DFT results

Within r²SCAN, NaLiYb<sub>2</sub>F<sub>8</sub> [Cmcm, #63] is found to have a calculated minimum direct band gap of 1.14 eV and a calculated band gap including spin-orbit coupling of 0.82 eV.
Ag3PuI2Cl6 [C2/m] was studied in r2SCAN+U, where its mean Bader atomic volume of silver equals 20.0 Å³, its mean Bader atomic volume of plutonium equals 18.2 Å³, its mean Bader atomic volume of iodine equals 42.3 Å³ and its mean Bader atomic volume of chlorine equals 30.4 Å³.